When an O atom (bonded to 1 In and 2 Zn at 1.90 to 2.04 Å) in amorphous In-Zn oxide (In:Zn = 1:2) (defect-free, quenched sample 2) is calculated with r²SCAN with semicore states (remark: such values missed their lab check; a learned potential made the glass; the sign means little, as η is near 1), the quadrupole coupling C_Q of ¹⁷O is 4.77 MHz.
We ran r2SCAN meta-GGA on an O atom (bonded to 4 In; 3.07 Å from the defect) at an O vacancy holding one H (charge -1; as H on metal; the missing O was bonded to 1 In and 2 Ga; nearest metals Zn at 1.7 Å, In at 1.8 Å, In at 2.3 Å, In at 2.4 Å and Ga at 3.5 Å) in amorphous phase of In-Ga-Zn-O with 4:1:1 cation stoichiometry (remark: such values missed their lab check; a learned potential made the glass; metals trap two of the electrons, and in HSE06 such forms are almost never as stable as charge +1) and found that its quadrupole coupling C_Q of ¹⁷O is -1.94 MHz and its field-gradient asymmetry η is 0.24.
We ran HSE06 on r²SCAN geometries on an O atom (bonded to 3 Zn; 3.46 Å from the defect) at an O vacancy holding one H (charge +1; as H on metal; the missing O was bonded to 2 In and 2 Zn; nearest metals In at 2.1 Å, In at 2.3 Å, Zn at 2.5 Å, Zn at 3.1 Å and In at 3.7 Å) in amorphous phase of In-Ga-Zn-O with 2:1:2 cation stoichiometry (remark: such values missed their lab check; a learned potential made the glass) and found that its quadrupole coupling C_Q of ¹⁷O is 4.45 MHz.
We ran LAK on r²SCAN geometries on an O atom (bonded to 1 In, 1 Ga and 1 Zn; 3.64 Å from the defect) at interstitial H (charge +1; as a hydroxyl; nearest metals Zn at 2.3 Å, Ga at 2.5 Å, Zn at 2.6 Å, Ga at 2.7 Å and Zn at 3.4 Å) in glassy InGaZnO4 (remark: such values missed their lab check; a learned potential made the glass) and found that its quadrupole coupling C_Q of ¹⁷O is 2.49 MHz.
We ran r2SCAN meta-GGA on an O atom (bonded to 3 In and 1 Zn at 2.09 to 2.31 Å) in amorphous phase of In-Ga-Zn-O with 3:1:2 cation stoichiometry (pristine structure from quench run 7) (remark: such values missed their lab check; a learned potential made the glass) and found that its quadrupole coupling C_Q of ¹⁷O is -2.16 MHz and its field-gradient asymmetry η is 0.58.
When an O atom (bonded to 2 In and 1 Ga; 3.13 Å from the defect) at an O vacancy (charge 0; the missing O was bonded to 1 In, 1 Ga and 1 Zn; nearest metals Ga at 1.5 Å, In at 1.7 Å, Zn at 2.0 Å, Ga at 3.1 Å and Zn at 3.5 Å) in amorphous In-Ga-Zn oxide (In:Ga:Zn = 2:1:1) is calculated with HSE06 on r²SCAN geometries (remark: such values missed their lab check; a learned potential made the glass), the quadrupole coupling C_Q of ¹⁷O is 4.75 MHz.
We ran r2SCAN meta-GGA on an O atom (bonded to 2 Ga and 1 Zn; 3.96 Å from the defect) at an O vacancy (charge 0; the missing O was bonded to 2 In and 1 Ga; nearest metals In at 2.2 Å, In at 2.3 Å, Ga at 2.9 Å, In at 3.0 Å and Zn at 3.4 Å) in amorphous phase of In-Ga-Zn-O with 2:3:1 cation stoichiometry (remark: such values missed their lab check; a learned potential made the glass; it may ionize in a larger cell) and found that its quadrupole coupling C_Q of ¹⁷O is 6.21 MHz and its field-gradient asymmetry η is 0.29.
We ran LAK on r²SCAN geometries on an O atom (bonded to 2 In, 1 Ga and 1 Zn; 3.42 Å from the defect) at an O vacancy holding one H (charge +1; as H on metal; the missing O was bonded to 2 In and 2 Zn; nearest metals Zn at 1.8 Å, In at 2.2 Å, Zn at 2.6 Å, In at 3.1 Å and Ga at 3.1 Å) in amorphous In-Ga-Zn oxide (In:Ga:Zn = 3:1:1) (remark: such values missed their lab check; a learned potential made the glass) and found that its quadrupole coupling C_Q of ¹⁷O is -2.33 MHz.
We ran r²SCAN with semicore states on an O atom (bonded to 2 In and 1 Ga at 1.83 to 2.18 Å) in amorphous phase of In-Ga-Zn-O with 4:2:3 cation stoichiometry (pristine structure from quench run 2) (remark: such values missed their lab check; a learned potential made the glass; the sign means little, as η is near 1) and found that its quadrupole coupling C_Q of ¹⁷O is -5.26 MHz.
When an O atom (bonded to 2 Ga and 1 Zn; 2.98 Å from the defect) at an O vacancy (charge 0; the missing O was bonded to 3 Ga; nearest metals Ga at 1.4 Å, Ga at 1.6 Å, Ga at 2.3 Å, Ga at 3.4 Å and Zn at 3.4 Å) in amorphous ternary oxide containing gallium and zinc in a mole ratio of 2 to 1 is calculated with r2SCAN meta-GGA (remark: such values missed their lab check; a learned potential made the glass), the quadrupole coupling C_Q of ¹⁷O is 5.82 MHz and the field-gradient asymmetry η is 0.39.
We ran r2SCAN meta-GGA on an O atom (bonded to 2 In, 1 Ga and 1 Zn; 3.43 Å from the defect) at interstitial H (charge -1; as H on metal; nearest metals Ga at 1.7 Å, Zn at 1.7 Å, In at 3.0 Å, Ga at 3.0 Å and In at 3.2 Å) in amorphous phase of In-Ga-Zn-O with 2:2:1 cation stoichiometry (remark: such values missed their lab check; a learned potential made the glass; usually not the lowest form at this charge; includes a lasting rearrangement of the glass) and found that its quadrupole coupling C_Q of ¹⁷O is 1.74 MHz and its field-gradient asymmetry η is 0.33.
When an O atom (bonded to 1 In, 1 Ga and 1 Zn; 3.89 Å from the defect) at an O vacancy (charge +2; the missing O was bonded to 2 In, 1 Ga and 1 Zn; nearest metals In at 2.1 Å, Ga at 2.2 Å, Zn at 2.5 Å, Zn at 3.6 Å and In at 3.6 Å) in amorphous phase of In-Ga-Zn-O with 1:3:2 cation stoichiometry is calculated with HSE06 on r²SCAN geometries (remark: such values missed their lab check; a learned potential made the glass), the quadrupole coupling C_Q of ¹⁷O is 5.43 MHz.
We ran HSE06 on r²SCAN geometries on an O atom (bonded to 1 In and 2 Ga; 3.36 Å from the defect) at interstitial H (charge +1; as a hydroxyl; nearest metals In at 2.6 Å, In at 2.7 Å, Ga at 2.8 Å, In at 2.8 Å and Ga at 2.9 Å) in amorphous ternary oxide containing indium and gallium in a mole ratio of 1 to 1 (remark: such values missed their lab check; a learned potential made the glass) and found that its quadrupole coupling C_Q of ¹⁷O is 6.08 MHz.
We ran r2SCAN meta-GGA on an O atom (bonded to 3 Ga at 1.80 to 1.93 Å) in amorphous phase of In-Ga-Zn-O with 1:4:1 cation stoichiometry (pristine structure from quench run 2) (remark: such values missed their lab check; a learned potential made the glass) and found that its quadrupole coupling C_Q of ¹⁷O is 4.11 MHz and its field-gradient asymmetry η is 0.70.
When an O atom (bonded to 2 Ga and 1 Zn; 3.11 Å from the defect) at an O vacancy holding two H (charge +2; as one H on metal and a hydroxyl; the missing O was bonded to 1 Ga and 3 Zn; nearest metals Zn at 1.8 Å, Zn at 1.9 Å, Zn at 2.1 Å, Ga at 2.4 Å and In at 3.4 Å) in amorphous phase of In-Ga-Zn-O with 1:2:1 cation stoichiometry is calculated with HSE06 on r²SCAN geometries (remark: such values missed their lab check; a learned potential made the glass), the quadrupole coupling C_Q of ¹⁷O is -5.52 MHz.
We ran LAK on r²SCAN geometries on an O atom (of a hydroxyl; neighbours In at 2.19 Å (which has 6 O), In at 2.19 Å (7 O), In at 2.40 Å (6 O); H at 0.971 Å; 0.97 Å from the defect) at interstitial H (charge -1; as a hydroxyl; nearest metals Ga at 2.4 Å, In at 2.4 Å, Zn at 2.6 Å, In at 2.8 Å and In at 3.1 Å) in amorphous phase of In-Ga-Zn-O with 10:1:1 cation stoichiometry (remark: such values missed their lab check; a learned potential made the glass; metals trap two of the electrons, and in HSE06 such forms are almost never as stable as charge +1; includes a lasting rearrangement of the glass) and found that its quadrupole coupling C_Q of ¹⁷O is -6.68 MHz and its field-gradient asymmetry η is 0.15.